DFT results

Formula & Symmetry & System & Theory & Remark & Result \\
\hline
tetragonal FePd$_{3}$Cu$_{3}$Al & P$\bar{4}$m2, No. 115 & (001) biaxial strain, ε = +2.4% & PBEsol & - & lattice parameter a 3.783 Å; c-axis length 7.363 Å; calculated density 9.340 g cm⁻³; avg. NN distance r$_{NN}$ 2.613 Å; shortest bond length from Fe to its first coordination sphere 2.657 Å; longest Fe–X distance (X = first-shell neighbor) 2.694 Å \\
InGaAlP3 & C222 & - & PBEsol & - & hole effective mass (harmonic mean over directions) 0.239 m₀; Voigt–Reuss–Hill shear modulus 41.95 GPa; Hill Young's modulus E$_{H}$ 106.9 GPa; highest zone-center phonon frequency of the computed cell 419.9 cm⁻¹; E − E(Imm2 ordering) 0.588 meV/atom \\
ZnB4Sn & Pmmm & - & SevenNet-0 (machine-learned potential) & doubtful: it relaxed to a cell whose proportions differ from the given one's by over 8% & formation energy from the elements 0.40 eV per atom \\
monoclinic HfSnO$_{4}$ & P2$_{1}$/c, No. 14 & - & r²SCAN & - & minimum distance from Sn to any other atom 2.055 Å \\
matlockite-type SrFCl & P4/nmm & +2.4% biaxial strain in the (001) plane & PBE & - & computed bandgap energy 5.74 eV \\
WSi3O8 & Pmm2 & - & MACE-MPA-0 (machine-learned potential) & - & wavenumber of the lowest-lying optical phonon at the Brillouin zone centre (negative if imaginary) 100.3 cm⁻¹ \\
cubic NiIn$_{3}$ & Pm$\bar{3}$m, No. 221 & - & LDA & - & N(E) within ~0.2 eV of E$_{F}$ 0.467 states/eV per atom; mean Fermi velocity ⟨v$_{F}$⟩ 8.946 10⁵ m/s; total energy with respect to the Immm structure 272.2 meV/atom \\
orthorhombic AuCuSn$_{2}$ & Imm2, No. 44 & (100) biaxial strain, ε = -3% & PET-MAD-S 1.6 (machine-learned potential) & - & total energy per atom referenced to zero strain 15.30 meV/atom; average of the two in-plane principal stresses (tension taken as positive) -4.084 GPa \\